DFT results

formula	case	method	remark	result
Ir(111)-(2×2) with 0.25 ML of O in fcc sites	Co atom (in C10H10Co2O4; bonded to 3 C and Co, and to 4 Ir of the surface) of reacted dicobalt hexacarbonyl tert-butylacetylene (split into C10H10Co2O4 (on Ir), CO (on Ir and O) and CO2 (with O from the slab, with no bond to the surface)), 0.98 nm⁻² coverage	RPBE ΔSCF on r2SCAN+rVV10 geometries	not checked against measurements; other products may be lower; less sure for a transition metal in a compound	core-level Co 2p3/2 binding-energy shift (relative to Co bonded to 5 C and Co in gaseous CCTBA, after adding the adsorbate-free surface's work function) -2.32 eV
initially bare α-Al2O3(0001), after adsorbing 2.9 HCl per nm²	removal of one surface atom as AlCl3(g), 1.37 nm² cell	rev-vdW-DF2//r2SCAN+rVV10	not checked against measurements; an upper bound	removal energy (at the easiest site found, with any ligands taken from the surface) 7.10 eV
bare amorphous HfO2	etch step CF3I(g) → CF3 (on 1 Hf and 1 O) + I (on 1 Hf) (CF3I breaking its C-I bond), 1.19 nm² cell	r2SCAN+rVV10	one patch of a glass that a learned potential made	Bader charge of the reacting O atom at the transition state -1.25 e; Bader charge of the reacting Hf atom at the transition state 2.62 e; Bader charge of the reacting C atom at the transition state 2.29 e; Bader charge of the reacting I atom at the transition state -0.37 e
diamond(111), with one H on each top C atom	surface C atom (bonded to H and 3 C; level with the surface's top heavy atom; one of 16 alike)	PBEsol ΔSCF on r2SCAN+rVV10 geometries	-	core-level C 1s binding energy (from the vacuum level, calibrated to one measured line) 288.47 eV; core-level C 1s binding-energy shift (relative to the substrate's own line) 0.10 eV
splitting of Si(OH)3-OSiH3 (model cluster for SiO2) at its Si–O bond by the HF2⁻ anion together with the NH4⁺ cation in aqueous medium	with 3 extra water molecules treated explicitly, 1 mol L⁻¹ preassembled etchant, via an associative pathway	LC-ωPBE-D3(BJ)/SMD//B3LYP-D4	this method missed its lab check	Gibbs energy of the reactant complex relative to the separated reactants (25 °C) 13.9 kJ/mol; Gibbs energy of the first transition state relative to the separated reactants (Si-F forms, 25 °C) 53.8 kJ/mol; Gibbs energy of the first intermediate relative to the separated reactants (adduct, 25 °C) 36.2 kJ/mol; Gibbs energy of the second intermediate relative to the separated reactants (adduct, 25 °C) 38.9 kJ/mol; Gibbs energy of the third transition state relative to the separated reactants (Si-O breaks, 25 °C) 47.8 kJ/mol; Gibbs energy of the product complex relative to the separated reactants (25 °C) 15.9 kJ/mol
otherwise clean Si(001)-2×1 with rebonded SB steps	reaction H* + H* → H2(g) (recombinative desorption) at the two atoms of the upper terrace's last dimer (Ge-H and Ge-H), 4.73 nm² cell	transition-state theory on rev-vdW-DF2//r2SCAN+rVV10	r2SCAN+rVV10 missed its lab check on barriers; the steps were kept buckled, though a level form with spins is lower in some methods	log10 of the rate constant of crossing the barrier in s⁻¹ (400 °C) 2.4; log10 of the rate constant of crossing the barrier in s⁻¹ (600 °C) 5.0; log10 of the rate constant of crossing the barrier in s⁻¹ (800 °C) 6.7; log10 of the rate constant of crossing the barrier in s⁻¹ (1000 °C) 7.9
elementary step SiCH₃* + H* → CH₄* + Si* on NbSi₂(10-12) with Si termination	-	optB88-vdW//rev-vdW-DF2	not checked against measurements	reaction energy (each species adsorbed separately) 0.49 eV
amorphous InGaZnO4	O atom (bonded to 2 In and 1 Zn; to 3 In and 1 Zn without the defect; 2.75 Å from the defect) at an O vacancy holding one H (charge -1; as H on metal; the missing O was bonded to 1 In, 1 Ga and 2 Zn; nearest metals Ga at 2.0 Å, In at 2.1 Å, Zn at 2.3 Å, Zn at 2.4 Å and In at 3.6 Å)	HSE06 on r2SCAN geometries	such values missed their lab check; a learned potential made the glass; it may ionize in a larger cell; metals trap two of the electrons, and in HSE06 such forms are almost never as stable as charge +1; the sign means little, as η is near 1	quadrupole coupling C_Q of ¹⁷O 2.09 MHz